DFT results

Task: estimate the harmonic transition-state theory on optB88-vdW//rev-vdW-DF2 result for the surface reaction CH3F_ads → CH3_ads + F_ads on NiSi(010) terminated by both Ni and Si atoms (axis convention b < a < c) (remark: the same calculation in rev-vdW-DF2 missed its lab check on barriers; a structure isn't fully relaxed).
Answer: log10 of the forward rate constant in s⁻¹ at 200 °C 7.7, log10 of the forward rate constant in s⁻¹ at 300 °C 8.5, log10 of the forward rate constant in s⁻¹ at 400 °C 9.1, log10(k_rev/s⁻¹) at 300 °C, per site at unit coverages -13.6 and log10 of the reactive uptake coefficient per gas-surface collision at T = 300 °C -3.6

Task: estimate the harmonic transition-state theory on optB88-vdW//rev-vdW-DF2 result for the surface reaction CHCHCHCCH(ads) + O(ads) → CHCCHCHC(ads) + OH(ads) on Cu(111) (remark: the same calculation in rev-vdW-DF2 missed its lab check on barriers).
Answer: log₁₀(k1/s⁻¹), forward step, per site with θ = 1 for each adsorbed reactant, T = 200 °C 3.3, log₁₀(k1/s⁻¹), forward step, per site with θ = 1 for each adsorbed reactant, T = 300 °C 5.0, log₁₀(k1/s⁻¹), forward step, per site with θ = 1 for each adsorbed reactant, T = 400 °C 6.2 and log10(k_rev/s⁻¹) at 300 °C, per site at unit coverages 4.3

Task: estimate the harmonic transition-state theory on r2SCAN+rVV10//rev-vdW-DF2 result for the reaction Al(CH3CH(CH2)CH3)(acac)* → Al(acac)* + CH3CH(CH2)CH3* on Al-terminated Ni2Al3(10-11) (acac: acetylacetonate) (remark: the same calculation in rev-vdW-DF2 missed its lab check on barriers).
Answer: log10 of the forward rate constant in s⁻¹ at 200 °C 0.3, log10 of the forward rate constant in s⁻¹ at 300 °C 2.5, log10 of the forward rate constant in s⁻¹ at 400 °C 4.1 and log10(k_rev/s⁻¹) at 300 °C, per site at unit coverages 6.0

Task: estimate the harmonic transition-state theory on r2SCAN+rVV10//rev-vdW-DF2 result for dissociation of adsorbed Al(CH3)BrCl into adsorbed AlBrCl and CH3 on the Al-terminated (110) surface of D0₂₃ ZrAl3 (remark: the same calculation in rev-vdW-DF2 missed its lab check on barriers).
Answer: log10 of the forward rate constant in s⁻¹ at 200 °C 8.9, log10 of the forward rate constant in s⁻¹ at 300 °C 9.4, log10 of the forward rate constant in s⁻¹ at 400 °C 9.9, log10(k_rev/s⁻¹) at 300 °C, per site at unit coverages 12.2 and log10 of the reactive uptake coefficient per gas-surface collision at T = 300 °C 0.0

Task: estimate the harmonic transition-state theory on optB88-vdW//rev-vdW-DF2 result for SiI2* → SiI* + I* on the Si-terminated Mo5Si3(110) surface (remark: the same calculation in rev-vdW-DF2 missed its lab check on barriers).
Answer: log10 of the forward rate constant in s⁻¹ at 200 °C 9.0, log10 of the forward rate constant in s⁻¹ at 300 °C 9.6, log10 of the forward rate constant in s⁻¹ at 400 °C 10.0, log10(k_rev/s⁻¹) at 300 °C, per site at unit coverages 4.5 and log10 of the reactive uptake coefficient per gas-surface collision at T = 300 °C 0.0

Task: estimate the harmonic transition-state theory on rev-vdW-DF2 result for the reaction of adsorbed Al(CH3CH(CH2)CH3)2 with adsorbed CuI to Al(CH3CH(CH2)CH3)2I* + Cu* on η2 phase CuAl(001), Al/Cu-terminated, axes b < c < a (remark: this method missed its lab check on barriers).
Answer: log₁₀(k1/s⁻¹), forward step, per site with θ = 1 for each adsorbed reactant, T = 200 °C 6.8, log₁₀(k1/s⁻¹), forward step, per site with θ = 1 for each adsorbed reactant, T = 300 °C 7.8, log₁₀(k1/s⁻¹), forward step, per site with θ = 1 for each adsorbed reactant, T = 400 °C 8.6 and log10(k_rev/s⁻¹) at 300 °C, per site at unit coverages 10.9

Task: estimate the harmonic transition-state theory on r2SCAN+rVV10//rev-vdW-DF2 result for the elementary step WCl* → W* + Cl* over the silicon-terminated (112) facet of tetragonal WSi2 with oxygen preadsorbed at 14.5 atoms nm⁻² (supercell area of 1.24 nm²) (remark: the same calculation in rev-vdW-DF2 missed its lab check on clean surfaces' barriers; the surface itself rearranges; the layer rearranges into a higher form than its reference, and a lower one may exist; the layer has a lower arrangement that the search missed; the barrier may be too high, as the path starts above the reactants' lowest state; may include a further rebuilding of the surface; no saddle, and the path may rise further).
Answer: log10 of the forward rate constant in s⁻¹ at 200 °C 0.5, log10 of the forward rate constant in s⁻¹ at 300 °C 2.5 and log10 of the forward rate constant in s⁻¹ at 400 °C 4.0

Task: estimate the harmonic transition-state theory on RPBE//rev-vdW-DF2 result for the decomposition of surface-bound MoF5 to surface-bound MoF4 and F on Mo(110) with 10.7 coadsorbed O atoms per nm² (supercell area of 1.12 nm²) (remark: the layer rearranges into a higher form than its reference, and a lower one may exist; an adsorbed state may be short-lived; it may split as it lands; the layer has a lower arrangement that the search missed; the barrier may be too high, as the path starts above the reactants' lowest state; may be too fast, as any rise to the separated fragments isn't counted).
Answer: log10 of the forward rate constant in s⁻¹ at 200 °C -0.5, log10 of the forward rate constant in s⁻¹ at 300 °C 1.7 and log10 of the forward rate constant in s⁻¹ at 400 °C 3.3

Task: estimate the harmonic transition-state theory on rev-vdW-DF2 result for I loss from SiH2I2* to give SiH2I* and I* on the Si-terminated (111) facet of C54-type TiSi2 already carrying 8.8 Si adatoms per nm² (supercell area of 1.36 nm²) (remark: this method missed its lab check on clean surfaces' barriers).
Answer: log10 of the forward rate constant in s⁻¹ at 200 °C 8.2, log10 of the forward rate constant in s⁻¹ at 300 °C 8.9, log10 of the forward rate constant in s⁻¹ at 400 °C 9.4, log10(k_rev/s⁻¹) at 300 °C, per site at unit coverages 3.1 and log10 of the reactive uptake coefficient per gas-surface collision at T = 300 °C -3.5

Task: estimate the harmonic transition-state theory on r2SCAN+rVV10//rev-vdW-DF2 result for N2O* → N2* + O* on Ru(0001) precovered with 2.9 tmm nm⁻² (1.02 nm² cell, tmm: trimethylenemethane) (remark: the same calculation in rev-vdW-DF2 missed its lab check on clean surfaces' barriers; the saddle has no imaginary mode on a rigid slab; the saddle is mainly another motion than the bond's breaking).
Answer: log10 of the forward rate constant in s⁻¹ at 200 °C 10.5, log10 of the forward rate constant in s⁻¹ at 300 °C 11.0, log10 of the forward rate constant in s⁻¹ at 400 °C 11.4, log10(k_rev/s⁻¹) at 300 °C, per site at unit coverages -12.7 and log10 of the reactive sticking coefficient at 300 °C, neglecting site blocking by the layer 0.0

Q: What does harmonic transition-state theory on r2SCAN+rVV10//rev-vdW-DF2 give for the reaction O2* → 2 O* on Al-terminated NiAl(100) (remark: the same calculation in rev-vdW-DF2 missed its lab check on barriers; the path may rise further; it probably has a faster way to split; only an estimate, as no saddle converged)?
A: The log10 of the forward rate constant in s⁻¹ at 200 °C is 12.2, the log10 of the forward rate constant in s⁻¹ at 300 °C is 12.2, the log10 of the forward rate constant in s⁻¹ at 400 °C is 12.2, the log10(k_rev/s⁻¹) at 300 °C, per site at unit coverages is -28.4 and the log10 of the reactive uptake coefficient per gas-surface collision at T = 300 °C is 0.0.

Q: What does harmonic transition-state theory on RPBE//rev-vdW-DF2 give for dissociation of adsorbed SiH3Cl into SiH2Cl* and H* on the Ru/Si-terminated (110) surface of CsCl-type RuSi at an extra Si precoverage of 14.4 nm⁻² (supercell area of 0.97 nm²) (remark: the reactant is unbound in this method, so this means little)?
A: The log10 of the forward rate constant in s⁻¹ at 200 °C is 2.2, the log10 of the forward rate constant in s⁻¹ at 300 °C is 3.8 and the log10 of the forward rate constant in s⁻¹ at 400 °C is 4.9.

Task: estimate the harmonic transition-state theory on r2SCAN+rVV10//rev-vdW-DF2 result for Al(acac)(CH3)2* → Al(acac)(CH3)* + CH3* on Pt(111) (acac: acetylacetonate) (remark: the same calculation in rev-vdW-DF2 missed its lab check on barriers; a bond is so stretched that an adsorbate may be little more than its pieces).
Answer: log10 of the forward rate constant in s⁻¹ at 200 °C 9.9, log10 of the forward rate constant in s⁻¹ at 300 °C 10.6 and log10 of the forward rate constant in s⁻¹ at 400 °C 11.1

Task: estimate the harmonic transition-state theory on RPBE//rev-vdW-DF2 result for the reaction Ti(N(CH3)2)2Cl2* → Ti(N(CH3)2)2Cl* + Cl* on Al-terminated Al3Ti(110) precovered with 8.6 Cl per nm² (supercell area of 1.4 nm²) (remark: the surface itself rearranges; the layer rearranges into a higher form than its reference, and a lower one may exist; may include a further rebuilding of the surface; the layer is metastable; only an estimate, as no saddle converged; may be too fast, as any rise to the separated fragments isn't counted; the reactant is unbound in this method, so this means little).
Answer: log10 of the forward rate constant in s⁻¹ at 200 °C -8.5, log10 of the forward rate constant in s⁻¹ at 300 °C -4.9 and log10 of the forward rate constant in s⁻¹ at 400 °C -2.4

Q: What does harmonic transition-state theory on RPBE//rev-vdW-DF2 give for the reaction CH3CCHC* → CH2CCHC* + H* on Al/Ru-terminated RuAl(110)?
A: The log10 of the forward rate constant in s⁻¹ at 200 °C is 9.4, the log10 of the forward rate constant in s⁻¹ at 300 °C is 9.9, the log10 of the forward rate constant in s⁻¹ at 400 °C is 10.3 and the log10(k_rev/s⁻¹) at 300 °C, per site at unit coverages is 8.6.

Q: What does harmonic transition-state theory on optB88-vdW//rev-vdW-DF2 give for the reaction Ni(CH2CHCH2)2* → Ni(CH2CHCH2)* + CH2CHCH2* on Si-terminated NiSi2(111) whose surface already holds 2.6 N(CH3)2 per nm² (supercell area of 1.15 nm²) (remark: the same calculation in rev-vdW-DF2 missed its lab check on clean surfaces' barriers; may be too fast, as any rise to the separated fragments isn't counted)?
A: The log10 of the forward rate constant in s⁻¹ at 200 °C is 9.6, the log10 of the forward rate constant in s⁻¹ at 300 °C is 10.3, the log10 of the forward rate constant in s⁻¹ at 400 °C is 10.7 and the log10 of the reactive sticking coefficient at 300 °C, neglecting site blocking by the layer is 0.0.

Q: What does harmonic transition-state theory on optB88-vdW//rev-vdW-DF2 give for the reaction CCCHCO* → CCHCC* + O* on Ir(100) (remark: the same calculation in rev-vdW-DF2 missed its lab check on barriers)?
A: The log10 of the forward rate constant in s⁻¹ at 200 °C is -0.4, the log10 of the forward rate constant in s⁻¹ at 300 °C is 1.8, the log10 of the forward rate constant in s⁻¹ at 400 °C is 3.3 and the log10(k_rev/s⁻¹) at 300 °C, per site at unit coverages is 4.5.

Task: estimate the harmonic transition-state theory on rev-vdW-DF2 result for Si3H8* → SiH3SiHSiH3* + H* over Si-terminated TaSi2(10-12) in the presence of 3.9 N(CH3)2 per nm² (supercell area of 1.53 nm²) (remark: this method missed its lab check on clean surfaces' barriers; an adsorbed state may be short-lived; it may split as it lands; the saddle has no imaginary mode on a rigid slab; the layer rearranges into a higher form than its reference, and a lower one may exist; the saddle is mainly another motion than the bond's breaking).
Answer: log10 of the forward rate constant in s⁻¹ at 200 °C 1.9, log10 of the forward rate constant in s⁻¹ at 300 °C 3.2 and log10 of the forward rate constant in s⁻¹ at 400 °C 4.1

Task: estimate the harmonic transition-state theory on r2SCAN+rVV10//rev-vdW-DF2 result for hydrogen loss from adsorbed SiH3N(CH3)2 (SiH3N(CH3)2* → SiH2N(CH3)2* + H*) on the Mo/Si-terminated (110) slab of tetragonal MoSi2 (remark: the same calculation in rev-vdW-DF2 missed its lab check on barriers).
Answer: log10 of the forward rate constant in s⁻¹ at 200 °C 9.4, log10 of the forward rate constant in s⁻¹ at 300 °C 9.8, log10 of the forward rate constant in s⁻¹ at 400 °C 10.2, log10(k_rev/s⁻¹) at 300 °C, per site at unit coverages 9.6 and log10 of the reactive uptake coefficient per gas-surface collision at T = 300 °C 0.0

Task: estimate the harmonic transition-state theory on r2SCAN+rVV10//rev-vdW-DF2 result for the cyclo[CH(SiCl)CHCHCHCH](ad) → C5H5(ad) + SiCl(ad) reaction on the Si termination of HfSi(210) (unit cell with b < c < a) (remark: the same calculation in rev-vdW-DF2 missed its lab check on barriers; the saddle has no imaginary mode on a rigid slab).
Answer: log10 of the forward rate constant in s⁻¹ at 200 °C 5.2, log10 of the forward rate constant in s⁻¹ at 300 °C 6.4, log10 of the forward rate constant in s⁻¹ at 400 °C 7.3 and log10(k_rev/s⁻¹) at 300 °C, per site at unit coverages 5.4

Q: What does harmonic transition-state theory on r2SCAN+rVV10//rev-vdW-DF2 give for the reaction Rh(EtCp)(chd)* → Rh(chd)* + (EtCp)* on Rh(211) precovered with 7.9 O per nm² (1.78 nm² cell, chd: 1,3-cyclohexadiene) (remark: the same calculation in rev-vdW-DF2 missed its lab check on clean surfaces' barriers; the layer rearranges into a higher form than its reference, and a lower one may exist; an adsorbate's ring lies on the surface, and has nearly left its metal; a lower path may have been missed; the slab's lower magnetic state isn't used; may be too fast, as any rise to the separated fragments isn't counted)?
A: The log10 of the forward rate constant in s⁻¹ at 200 °C is 8.7, the log10 of the forward rate constant in s⁻¹ at 300 °C is 9.5 and the log10 of the forward rate constant in s⁻¹ at 400 °C is 10.1.

Task: estimate the harmonic transition-state theory on optB88-vdW//rev-vdW-DF2 result for W(C6H6)* + O* ⟶ W* + cyclo[CH(O)CHCHCHCHCH]* over W(110) (remark: the same calculation in rev-vdW-DF2 missed its lab check on barriers; an adsorbate's ring lies on the surface, and has nearly left its metal; the barrier may be far too high, as the path may not begin at the reactant's lowest pose; only an estimate, as no saddle converged).
Answer: log₁₀(k1/s⁻¹), forward step, per site with θ = 1 for each adsorbed reactant, T = 200 °C -12.8, log₁₀(k1/s⁻¹), forward step, per site with θ = 1 for each adsorbed reactant, T = 300 °C -8.3 and log₁₀(k1/s⁻¹), forward step, per site with θ = 1 for each adsorbed reactant, T = 400 °C -5.2

Q: What does harmonic transition-state theory on r2SCAN+rVV10//rev-vdW-DF2 give for the reaction Co(acac)2* → Co(CH3C(O)CHC(CH2)O)(acac)* + H* on Si-terminated CoSi2(111) precovered with 6.1 Co per nm² (1.49 nm² cell, acac: acetylacetonate) (remark: the same calculation in rev-vdW-DF2 missed its lab check on clean surfaces' barriers; may include the slab's own magnetism; may be too fast, as any rise to the separated fragments isn't counted; may be bound too weakly, as this method favours another spin)?
A: The log10 of the forward rate constant in s⁻¹ at 200 °C is 4.8, the log10 of the forward rate constant in s⁻¹ at 300 °C is 6.1 and the log10 of the forward rate constant in s⁻¹ at 400 °C is 6.9.

Q: What does harmonic transition-state theory on optB88-vdW//rev-vdW-DF2 give for the reaction TaH2(NH3)Cp2* → TaH2(NH2)Cp2* + H* on N-terminated ε-TaN(10-11) (remark: the same calculation in rev-vdW-DF2 missed its lab check on barriers; an adsorbate's ring lies on the surface, and has nearly left its metal; the saddle is mainly another motion than the bond's breaking)?
A: The log10 of the forward rate constant in s⁻¹ at 200 °C is 0.4, the log10 of the forward rate constant in s⁻¹ at 300 °C is 2.9 and the log10 of the forward rate constant in s⁻¹ at 400 °C is 4.6.